Q: What does r²SCAN+rVV10 give for ZnO with dual cation substitution by Li (16.7%) and Y (16.7%) in the layered-hexagonal (h-BN-type) phase, layers held planar (fully relaxed, single Zn32Li8Y8O48 SQS)?
A: The average effective coordination number of Zn is 4.1, the mean bond distance of Zn to its bonded neighbours is 2.017 Å, the average effective coordination number of Li is 3.8, the mean bond distance of Li to its bonded neighbours is 2.029 Å, the average effective coordination number of Y is 4.8 and the mean bond distance of Y to its bonded neighbours is 2.187 Å.

Q: What does r²SCAN+rVV10 give for wurtzite Zn0.67Mg0.33O with Ti on 4.17% of the cation sites and compensating vacancies on 4.17% of the cation sites (stress-free, one quasi-random Zn28Mg16Ti2O48 cell)?
A: The average effective coordination number of Zn is 4.0, the mean bond distance of Zn to its bonded neighbours is 1.968 Å, the average effective coordination number of Mg is 4.0, the mean bond distance of Mg to its bonded neighbours is 1.967 Å, the average effective coordination number of Ti is 4.3 and the mean bond distance of Ti to its bonded neighbours is 1.889 Å.

Q: What does r²SCAN+rVV10 give for Zn:Hf0.5Zr0.5O2 in the antipolar Pbca phase, 3.12 cation% Zn, with compensating V_O on 1.56% of O sites (polar-phase (001) in-plane lattice, ε∥ = +2%, this phase in its lowest-energy epitaxial orientation, single quasirandom Zr16Hf15ZnO63 supercell)?
A: The average effective coordination number of Zn is 5.8, the mean bond distance of Zn to its bonded neighbours is 2.162 Å, the average effective coordination number of Hf is 6.7, the mean bond distance of Hf to its bonded neighbours is 2.139 Å, the average effective coordination number of Zr is 6.7 and the mean bond distance of Zr to its bonded neighbours is 2.160 Å.

Task: estimate the r²SCAN+rVV10 result for wurtzite ZnO in which Na replaces 8.33% of the cations and 4.17% of the O sites are left vacant for charge compensation (fully relaxed, single Zn44Na4O46 SQS).
Answer: average effective coordination number of Zn 3.9, mean bond distance of Zn to its bonded neighbours 1.960 Å, average effective coordination number of Na 3.4, mean bond distance of Na to its bonded neighbours 2.195 Å, average effective coordination number of O 3.9 and mean bond distance of O to its bonded neighbours 1.968 Å

Task: estimate the r²SCAN+rVV10 result for zinc blende Zn0.67Mg0.33O with uncompensated vacancies on 4.17% of the O sites (fully relaxed, single Zn32Mg16O46 SQS).
Answer: average effective coordination number of Zn 3.7, mean bond distance of Zn to its bonded neighbours 1.972 Å, average effective coordination number of Mg 4.0, mean bond distance of Mg to its bonded neighbours 1.957 Å, average effective coordination number of O 4.0 and mean bond distance of O to its bonded neighbours 1.966 Å